Computed values

SevenNet-0 (machine-learned potential) gives a (010)-oriented surface of ordered Sn0.5Ge0.5 (Imm2) (13.1 Å film, hydrogen-capped) a γ (relative to bulk and molecular H2) of 0.175 J m-2.
rSCAN gives a (110)-oriented surface of 3C-silicon carbide (F-43m) (13.9 Å film, hydrogen-capped) (remark: doubtful: it includes the strain energy of another functional's geometry) a γ (relative to bulk and molecular H2) of -0.111 J m-2.
r2SCAN meta-GGA gives a (110)-oriented surface of diamond-cubic germanium (Fd-3m) (18.3 Å film, hydrogen-capped) a γ (relative to bulk and molecular H2) of 0.337 J m-2.
SevenNet-0 (machine-learned potential) gives a (110)-oriented surface of silicon-I (7.7 Å film, hydrogen-capped) a γ (relative to bulk and molecular H2) of -0.028 J m-2.
DFT (PBE) predicts that a (10-10)-oriented surface of ordered Ge0.75Sn0.25 (P-3m1) (10.8 Å film, hydrogen-capped) (remark: doubtful: it includes the strain energy of another functional's geometry) has a γ (relative to bulk and molecular H2) of 0.326 J m-2.
r2SCAN meta-GGA predicts that a (10-11)-oriented surface of C (carbon) (R-3) (10.2 Å film, hydrogen-capped) has a γ (relative to bulk and molecular H2) of -1.680 J m-2.
revPBE predicts that the (010) surface of Si3Ge (Cc) (13.4 Å film, hydrogen-capped) (remark: doubtful: it includes the strain energy of another functional's geometry) has a γ (relative to bulk and molecular H2) of 0.079 J m-2.
DFT (PBEsol) gives a (100)-oriented surface of Si3GeSn2 (I-4m2) (4.1 Å film, hydrogen-capped) a γ (relative to bulk and molecular H2) of 0.266 J m-2.
MACE-MPA-0 (machine-learned potential) gives a (10-11)-oriented surface of ordered Si0.5Sn0.5 (R-3m) (3.6 Å film, hydrogen-capped) a γ (relative to bulk and molecular H2) of 0.363 J m-2.
DFT-LDA predicts that the (100) surface of SiGe (Pmma) (9.9 Å film, hydrogen-capped) has a γ (relative to bulk and molecular H2) of 0.198 J m-2.
PBE+D3(BJ) predicts that a (010)-oriented surface of Sn2SiGe3 (Cm) (6.3 Å film, hydrogen-capped) (remark: doubtful: it includes the strain energy of another functional's geometry) has a γ (relative to bulk and molecular H2) of 0.503 J m-2.
LAK predicts that a (11-20)-oriented surface of ordered Sn0.25Si0.75 (P3m1) (10.0 Å film, hydrogen-capped) (remark: doubtful: it includes the strain energy of another functional's geometry) has a γ (relative to bulk and molecular H2) of -0.049 J m-2.
r2SCAN meta-GGA gives a (0001)-oriented surface of hexagonal diamond tin (11.4 Å film, hydrogen-capped) a γ (relative to bulk and molecular H2) of 0.398 J m-2.
PET-MAD-S 1.6 (machine-learned potential) gives the (110) surface of zinc-blende SnC (F-43m) (8.9 Å film, hydrogen-capped) a γ (relative to bulk and molecular H2) of -0.088 J m-2.
DFT-LDA predicts that a (001)-oriented surface of ordered Ge0.2Si0.8 (C2/m) (8.3 Å film, hydrogen-capped) (remark: doubtful: it includes the strain energy of another functional's geometry) has a γ (relative to bulk and molecular H2) of 0.224 J m-2.
PET-OMat-S (machine-learned potential) gives a (11-20)-oriented surface of Ge5Si (P3m1) (6.1 Å film, hydrogen-capped) a γ (relative to bulk and molecular H2) of 0.214 J m-2.
DFT (PBE) gives a (100)-oriented surface of SnSi2 (I-4m2) (6.2 Å film, hydrogen-capped) a γ (relative to bulk and molecular H2) of 0.200 J m-2.
DFT (PBEsol) predicts that the (010) surface of SnGeSi4 (Cm) (4.0 Å film, hydrogen-capped) has a γ (relative to bulk and molecular H2) of 0.226 J m-2.
SevenNet-l3i5 (machine-learned potential) gives a (11-20)-oriented surface of Si3Ge2Sn (P3m1) (4.0 Å film, hydrogen-capped) a γ (relative to bulk and molecular H2) of 0.300 J m-2.
SevenNet-l3i5 (machine-learned potential) predicts that a (11-20)-oriented surface of SnSi2Ge3 (P3m1) (6.1 Å film, hydrogen-capped) has a γ (relative to bulk and molecular H2) of 0.389 J m-2.
DFT (PBE) gives a (11-20)-oriented surface of ordered Si0.5Ge0.25Sn0.25 (R3m) (8.2 Å film, hydrogen-capped) a γ (relative to bulk and molecular H2) of 0.109 J m-2.
PET-OMAD-S (machine-learned potential) gives a (100)-oriented surface of SnGeSi (C2/m) (6.2 Å film, hydrogen-capped) a γ (relative to bulk and molecular H2) of 0.417 J m-2.
LAK gives a (010)-oriented surface of SnSi5 (Imm2) (17.8 Å film, hydrogen-capped) (remark: doubtful: it includes the strain energy of another functional's geometry) a γ (relative to bulk and molecular H2) of 0.054 J m-2.
DFT (PBEsol) predicts that a (11-20)-oriented surface of ordered Sn0.5Ge0.25Si0.25 (R3m) (4.2 Å film, hydrogen-capped) has a γ (relative to bulk and molecular H2) of 0.210 J m-2.